With r2SCAN+rVV10, we obtain for tetragonal Sc₄SbTe₄ [#87] a modulus of elasticity in shear of 36 GPa and an elastic modulus of 87 GPa. With r2SCAN meta-GGA, we obtain for vuorelainenite (MnV₂O₄) a modulus of elasticity in shear of 47 GPa and an elastic modulus of 129 GPa. With r2SCAN+rVV10, we obtain for trigonal RhCu₂ [#164] a modulus of elasticity in shear of 85 GPa and an elastic modulus of 223 GPa. Calculations on orthorhombic CaAuIn [#62] with r2SCAN+rVV10 yield a modulus of elasticity in shear of 25 GPa and an elastic modulus of 68 GPa. Calculations on B33 ZrNi with r2SCAN meta-GGA yield a modulus of elasticity in shear of 39 GPa and an elastic modulus of 108 GPa. With r2SCAN meta-GGA, we obtain for rhombohedral TiTaC₂ [#166] a modulus of elasticity in shear of 223 GPa and an elastic modulus of 536 GPa. With r2SCAN+rVV10, we obtain for monoclinic Pr₆P₅ [#12] a modulus of elasticity in shear of 43 GPa and an elastic modulus of 107 GPa. Calculations on orthorhombic ErNiGe [#62] with r2SCAN meta-GGA yield a modulus of elasticity in shear of 66 GPa and an elastic modulus of 168 GPa.